First-principles data

the aqueous cleavage of the Si-Si bond of SiH(NH2)2-SiH3 (a cluster model of silicon-rich nitride) by HF2⁻, 3 further explicit waters, etchant at 1 mol/L, associative path
functional: ωB97M-V/C-PCM//B3LYP-D4
remark: this method missed its lab check; the change with temperature is unreliable; probably overstates the barrier, as another protonated group would leave first
log10 of the Eyring rate constant per bond (s⁻¹) at 80 °C and 1 M etchant: 4.1